Compound; Symmetry; Method; Magnetization M [μB/atom]
HgZnSi₂As₄; I4̄, #82; HSEsol; 0.00
ordered Rb₀.₇₅Li₀.₂₅Br; C2/m, #12; r2SCAN+rVV10; 0.00